Simulation summary

DFT-r2SCAN gives an O vacancy with added S near the interface of amorphous HfO2 on amorphous InGaZnO4 (0.8 Å into the amorphous InGaZnO4 from interface 1) (remark: one site in one model; one charge is only metastable; the glass itself may hold the carrier; includes a wider rearrangement of the stack; the same calculation in HSE06 missed its lab check) an ε(+2/+1) − E_VBM, a-InGaZnO₄ of 2.41 eV and an ε(+2/0) − E_VBM, a-InGaZnO₄ of 1.64 eV.
r2SCAN+rVV10 predicts that the reaction Zn(CH3)2(g) → ZnCH3* + CH3* (dissociative adsorption; ZnCH3 goes to the As atom and CH3 to the Ga atom) at two bonded surface atoms (bare Ga and bare As) on clean GaAs(110) (1.35 nm² cell) has a length of the newly formed Zn-As bond in the product of 2.34 Å and a length of the newly formed C-Ga bond in the product of 1.97 Å.
rev-vdW-DF2//r2SCAN+rVV10 gives atomic H adsorbed on Si(100)-(2×1), with one F on each dimer atom (coverage 0.85 per nm²) (remark: not checked against measurements; a bond of the surface opens) an Ead (negative values indicate attraction to the surface) of -1.51 eV and a binding energy relative to ½ H₂ (negative = more stable than ½ H₂) of 0.92 eV.
ωB97M-V//ωB97X-D3(BJ) gives gaseous Ti(OiPr)2 (name: diisopropoxotitanium) an energy of the optimised cation relative to the vertically ionised molecule of -0.25 eV and an E(anion//anion) − E(anion//neutral) of -0.05 eV.